DFT results

At the LAK on r2SCAN geometries level, an H atom (neighbours In at 1.78 Å (which has 4 O), In at 2.29 Å (5 O); nearest O at 2.65 and 2.81 Å) at an O vacancy holding two H (charge +2; as one H on metal and a hydroxyl; the missing O was bonded to 3 In; nearest metals In at 2.0 Å, In at 2.3 Å, In at 2.7 Å, Zn at 2.8 Å and In at 3.5 Å) in amorphous In-Zn oxide (In:Zn = 5:1) (remark: such values missed their lab check, which had only other elements; a learned potential made the glass) shows a NQCC C_Q for ²H of 0.057 MHz and a quadrupolar asymmetry parameter ηQ of 0.22. According to ωB97M-V/SMD//B3LYP-D4, the fourth intermediate in the aqueous cleavage of the Si-N bond of Si(NH2)3-NHSiH3 (a cluster model of silicon nitride) by HF with H3PO4 (3 further explicit waters, etchant at 1 mol/L, its parts already together, associative path; at this point: adduct) has a WBI of the Si–N bond to the leaving group of 0.48 and a leaving N atom charge (IAO) of -0.94 e. According to PBEsol, a single Ti adatom on Ir(110) (remark: the same calculation in r2SCAN+rVV10 missed its lab check on metal adatoms) has an adsorption energy relative to the free atom (negative = bound) of -7.871 eV. At the r2SCAN level, the Ge-B pair (Ge_Al–B_Al) in aluminum nitride (AlN) (charge +1, Cs symmetry, atom: the defect's B, with 4 N as neighbours) shows a highest single-atom vibrational wavenumber with all other atoms frozen of 667 cm^-1, a single-atom vibrational frequency along the axis of intermediate stiffness with all other atoms frozen of 643 cm^-1 and an Einstein wavenumber along the softest principal axis (all other atoms fixed) of 543 cm^-1. At the rev-vdW-DF2 level, (CH3)2NNH2 on CO-precovered Ru(0001) (9.8 CO/nm²) (slab cell with a surface area of 1.02 nm²) (remark: the layer rearranges into a higher form than its reference, and a lower one may exist) shows a d(N_ads–Ru_surf), shortest of 2.17 Å, a longest intra-adsorbate C-N bond length of 1.49 Å and an adsorbate N–N bond length of 1.48 Å. At the r2SCAN+rVV10 level, dicobalt hexacarbonyl tert-butylacetylene adsorbed on hydroxylated hexagonal La2O3(0001), with 10.0 OH per nm² (coverage 0.83 per nm², intact) (remark: one of several forms of this termination; the surface is metastable, as it has a lower form; a bond of the surface opens) shows a maximum change in Co–Co bond length upon adsorption of 0.057 Å. According to PBEsol, a 6-atom Co cluster on bare α-MoO3(010) (lowest form found, unreacted with the surface) (remark: the same calculation in r2SCAN+rVV10 missed its lab check; may include a change of the surface itself; an atom lies within the surface) has an excess energy per atom relative to the bulk metal of 1.26 eV, a binding energy per atom relative to free atoms (positive = bound) of 4.56 eV, a fragmentation energy into adsorbed clusters of 4 and 2 atoms of -0.65 eV and a fragmentation energy into adsorbed clusters of 3 and 3 atoms of -0.45 eV. At the LAK on r2SCAN geometries level, an O atom (bonded to 1 Ga and 2 Zn; to 1 Ga and 3 Zn without the defect; 2.58 Å from the defect) at an O vacancy (charge 0; the missing O was bonded to 4 Zn; nearest metals Zn at 1.8 Å, Zn at 1.8 Å, Zn at 1.9 Å, Zn at 3.0 Å and Ga at 3.3 Å) in amorphous oxide of Ga and Zn in the atomic ratio 1:1 (remark: such values missed their lab check; a learned potential made the glass) shows a ¹⁷O NMR quadrupolar coupling parameter C_Q of 4.36 MHz. At the r2SCAN ΔSCF level, Nb on Hf's site next to Zr on Hf's site in monoclinic HfO2 (P21/c) (charge +1, atom: Nb with 7 O at 1.92 to 2.25 Å, part of the defect) (remark: such values missed their lab check, which had only other elements) shows a ΔEB(Nb 3d) relative to Nb_Hf (q = +1) of -0.01 eV, an initial-state Nb 3d binding-energy shift with respect to the Nb_Hf defect with charge +1 of -0.01 eV and a final-state component of the Nb 3d CLS (vs. Nb_Hf with q = +1) of 0.00 eV. According to r2SCAN, an O atom (bonded to 2 In and 1 Ga; 3.84 Å from the defect) at an O vacancy (charge 0; the missing O was bonded to 2 In and 1 Ga; nearest metals In at 1.7 Å, In at 1.9 Å, Ga at 2.0 Å, In at 3.6 Å and In at 3.8 Å) in amorphous oxide of In and Ga in the atomic ratio 2:1 (remark: such values missed their lab check; a learned potential made the glass) has a ¹⁷O NMR quadrupolar coupling parameter C_Q of 4.65 MHz and a quadrupolar asymmetry parameter ηQ of 0.36. According to DD-PBE0 on HSE06 geometries, the Sc-Mg pair (Sc_Si–Mg_Si) in 4H-silicon carbide (4H polytype, charge -1, spin 1, on the hexagonal site of Si and the quasi-cubic site of Si, about C1 symmetry, nucleus: Si with 4 C at 1.85 to 1.89 Å, 3.44 Å from the atom with the most spin) (remark: the ground state is unsure; the isotropic part lacks core polarization) has an A_iso(²⁹Si) of 13.1 MHz and a ²⁹Si anisotropic HFCC A_aniso (A∥ = A_iso + 2A_aniso) of -0.67 MHz. According to r2SCAN+rVV10, a freestanding (210) film of orthorhombic TiO2 (brookite, space group Pbca) with a thickness of 4 cation layers (H2O adsorbed on both surfaces at 7 per 73 Å² each, indexed to lattice parameters 9.2, 5.4 and 5.1 Å) (remark: not checked against measurements; some molecules are loosely bound and turn easily; sensitive to the arrangement of H; the k-mesh can miss a band edge) has an E_vac − E_CBM(bulk) averaged over both faces of 4.03 eV. At the RPBE//rev-vdW-DF2 level, (CH3)2NNH2* → N(CH3)2* + NH2* on the Rh(111) surface with 1.9 (Cp) nm⁻² preadsorbed (slab cell with a surface area of 1.57 nm²) (remark: the clean surface's cell may differ in width) shows a transition-state destabilization relative to the clean surface, both energies referenced to the gas (positive = less stable) of 0.58 eV. At the PBEsol ΔSCF on r2SCAN geometries level, the H-Ga pair (H_i–Ga_Ge) in rutile germania (P42/mnm) (charge 0, atom: Ga with 6 O at 1.88 to 2.06 Å, part of the defect) (remark: such values missed their lab check, which had only other elements) shows a ΔEB(Ga 2p) relative to Ga_Ge (q = -1) of 0.59 eV. At the PBEsol on r2SCAN+rVV10 geometries level, La-substituted rutile TiO2 with interstitial lithium (16-f.u. supercell, 1 La_Ti, 1 Li_i) (lowest-energy config. found, stress = 0, SG P1, ideal rutile axes, a ≤ b) (remark: not checked against measurements; the rutile cell is partly reconstructed; the rutile cell can't hold a distortion that may lower it) shows an average a-axis dynamical effective charge of titanium of 5.65 e, a mean Ti BEC along b of 5.75 e, a mean Ti Born charge Z* parallel to the c axis of 7.08 e, an average a-axis dynamical effective charge of lanthanum of 4.31 e, a mean La BEC along b of 4.44 e and a mean La Born charge Z* parallel to the c axis of 5.23 e. According to PBEsol, the band of the Si-H stretch of SiH bonded to Ge and two Si (one mode per cell) at the reacting site after the step SiH2Cl2(g) → SiH2Cl* + Cl* (at two bonded surface atoms (bare Si and bare Ge)) on otherwise H-covered Si(110) (1.3 nm² cell) (remark: not checked against measurements; the product may have lower forms; rough, from few k-points) has a total in-plane IR intensity per cell (both components added) of 58 km/mol.